Simulation summary

r²SCAN+rVV10 gives cubic AgFr₂SbI₆ (No. 225) an electron density of states mass of 0.51 m_e, an effective density of conduction states at 300 K of 9.3e+18 per cm³, a distance to the next conduction band of 2.35 eV, a hole mass of 0.32 m_e, a hole density of states mass of 0.94 m_e and an effective density of valence states at 300 K of 2.3e+19 per cm³.